Computed values

With B3LYP-D4/C-PCM, we obtain for the first intermediate species in the splitting of the Ge–Sn linkage of GeF3–SnH3 (a molecular cluster model of GeSn) by HF attack in water (3 further explicit waters, etchant at 1 mol/L, associative path; at this point: adduct) an internuclear distance of the scissile Ge–Sn bond to the leaving group of 2.664 Å, a new Ge–O bond length of 2.479 Å and an angle between the newly formed bond and the leaving-group bond of 82 deg.